DFT results

Formula	Symmetry	Theory	Remark	Enthalpy of formation [eV/atom]
VRu3Zr3Si2	P-62m, #189	PW91	doubtful: it includes the strain energy of another functional's geometry	-0.72
Ga2In2As2SbP	Pm, #6	PET-MAD-S 1.6 (machine-learned potential)	-	-0.33